crystal  case  theory  remark  E_B(Si 2p3/2) (adsorbate-free surface E_vac = 0, calibrated to one experimental line) [eV]  ΔE_B(Si 2p3/2) relative to the substrate line [eV]
unpassivated silicon (100) in the p(2×2) tilted-dimer structure  surface Si atom (bonded to 3 Si, and to I of the adsorbate; 0.4 Å below the adsorbate-free surface's top heavy atom; one of 2 alike) beside reacted SiH2I2 (split into H2ISi (on Si) and I (on Si)), coverage 0.85 per nm²  HSE06 ΔSCF on r2SCAN+rVV10 geometries  its lab check passed, but had no case like this; other products may be lower  105.02  0.73